When the reaction Al(N(CH3)2)3* → Al(N(CH3)2)2* + N(CH3)2* on Al-terminated RuAl(100) precovered with 1.9 chd per nm² (1.61 nm² cell, chd: 1,3-cyclohexadiene) is calculated with rev-vdW-DF2 (remark: this method missed its lab check on clean surfaces' barriers; the layer rearranges into a higher form than its reference, and a lower one may exist), the barrier height from the adsorbed reactant to the transition state is 0.68 eV, the apparent activation energy relative to the gas-phase reactant is -0.63 eV and the change in apparent activation energy relative to the clean surface, both measured from the gas phase is 1.54 eV.
We ran LDA on Ca/Hf co-doped SrTiO3 perovskite (1 Ca replacing Sr and 1 Hf replacing Ti per 8 f.u.) (single quasirandom supercell with P1 symmetry at zero stress, pseudocubic axes a, b, c from shortest to longest) (remark: the same calculation in PBEsol on the r2SCAN+rVV10 structure missed its lab check) and found that its a-axis high-frequency permittivity ε_∞ is 5.93, its optical dielectric constant along the b axis is 5.87 and its high-frequency relative permittivity parallel to the c axis is 6.00.
We ran r²SCAN-D4//ωB97X-D3(BJ) on the gas-phase ligand exchange Co(CH2CHCH2)(CO)3 + AlI3 → CoI(CO)3 + Al(CH2CHCH2)I2 (remark: not checked against measurements) and found that its enthalpy change of the reaction at 298 K is 91.9 kJ/mol.
We ran DD-PBE0 on HSE06 geometries on Sc on Si's site next to a vacancy of C in 4H-SiC (P63mc) (4H polytype, charge -2, spin 1/2, on the hexagonal site of C and the quasi-cubic site of Si, about Cs symmetry, nucleus: Sc with 4 C at 2.18 to 2.95 Å, part of the defect and with the most spin) (remark: transition-metal guests' couplings missed their lab check) and found that its isotropic ⁴⁵Sc hyperfine coupling constant A_iso is 15.8 MHz and its anisotropic hyperfine constant b of ⁴⁵Sc (A∥ = a + 2b) is 28.2 MHz.
We ran LAK on r²SCAN geometries on an O atom (bonded to 1 In and 2 Ga at 1.86 to 2.13 Å) in amorphous InGaO_x (In/Ga = 1/5) (pristine structure from quench run 3) (remark: such values missed their lab check; a learned potential made the glass) and found that its C_Q (e²qQ/h) of ¹⁷O is 5.40 MHz.
We ran r2SCAN on a (100) slab of titanium disilicide (Cmcm) (C49, lattice axes ordered a < c < b, slab 15.9 Å, 1×1 surface cell relaxed, cleavage plane through a shared atomic layer, 1 Ti and 1 Si per cell exposed on one side versus 1 Ti and 3 Si on the other, side exposing 1 Ti and 1 Si per cell, Si site 1.65 Å beneath the top atom) (remark: r2SCAN probably overstates the clean faces' magnetism) and found that its atomic displacement along the outward surface normal from the bulk-truncated position is 0.05 Å, its in-plane shift Δr_∥ from the bulk lattice site is 0.05 Å, its partial charge from Bader analysis is -0.54 e, its shortest Si-Si interatomic distance is 2.429 Å and its local magnetic moment is 0.01 Bohr magnetons.
When the dissociation of adsorbed CH3OH into CH2OH* and H* on Ir(211) bearing 1.6 hexafluoroacetylacetonate per nm² (1.82 nm² cell, hfac: hexafluoroacetylacetonate) is calculated with harmonic transition-state theory on RPBE//rev-vdW-DF2, the log10 k_f(200 °C) in s⁻¹ is 7.0, the log10 k_f(300 °C) in s⁻¹ is 7.9, the log10 k_f(400 °C) in s⁻¹ is 8.6 and the log10 of the reverse rate constant in s⁻¹ at 300 °C, per site at unit coverages is 3.6.
When the abstraction reaction Ga(C2H5)3 + Cl → Ga(CH3CH)(C2H5)2 + HCl in the gas phase is calculated with ωB97X-D3(BJ), the internuclear separation of the reacting C–H bond in the first reactant is 1.11 Å, the Mayer bond order (MBO) of the reactive C–H bond in the first reactant is 0.92, the Hirshfeld partial charge on the Ga atom of the first reactant is 0.50 e and the Hirshfeld partial charge on C at the reaction center of the first reactant is -0.23 e.
When interstitial P in zinc-blende InP (F-43m) (charge 0, Cs symmetry, local vibrational mode: the 2nd highest of 3 found about its light atoms, in a phonon gap) is calculated with PBEsol at r²SCAN's lattice (remark: its lab check passed, but had no case like this), the vibrational wavenumber in the harmonic approximation using a cell with 64 sites and a single k point is 270 1/cm.
We ran DD-PBE0 on HSE06 geometries on the complex formed by substitutional Sc on the Hf site and substitutional Ta on the Hf site in ferroelectric orthorhombic hafnium oxide (charge +1, spin 1/2, about C1 symmetry, nucleus: O with 2 Hf at 2.02 to 2.12 Å and 1 Sc at 2.14 Å, 2.67 Å from the atom with the most spin) (remark: the electron may be partly the host's own; the sign means little, as η is near 1) and found that its ¹⁷O C_Q is -1.07 MHz.
We ran rev-vdW-DF2//r²SCAN+rVV10 on the reaction In(CF3COO)* + F* + CF3COOH(g) → In(CF3COO)2* + HF(g) at a top In atom (originally bonded to 6 F) on InF3(01-12) facet (1.17 nm² surface cell) (remark: not checked against measurements; a state may be metastable) and found that its ΔE_rxn for the ligand-uptake step is 0.06 eV.
We ran r2SCAN on a free-standing (11-20) nanofilm (thickness 1.13 nm) of molybdenum phosphide (P-6m2) (7 atomic layers thick, top surface covered by an ordered fluorine overlayer at 5.6 atoms nm⁻²) (remark: magnetic here, unlike the bulk, perhaps spuriously) and found that its adsorption height of F relative to the highest film atom is 1.56 Å and its d_min(F_ads–Mo) is 1.88 Å.